DFT results

- Bi3MnO6 (space group Cmc21): r²SCAN+U effective mass of electrons along the crystallographic c axis 2.2 m0, electron effective mass along a 2.8 m0, m$_{e}$*[010] 4.0 m0
- C$_{8}$H$_{18}$N$_{4}$O$_{4}$ (space group P2$_{1}$/c): r²SCAN+rVV10 m$_{e}$*[010] 2.3 m0, effective mass of electrons along the crystallographic c axis 4.8 m0